{"formula": "Sr2ZnGe2OS6", "sg": "P-421m", "case": "(201) surface", "xc": "r2SCAN+rVV10", "ionization energy [eV]": 5.68}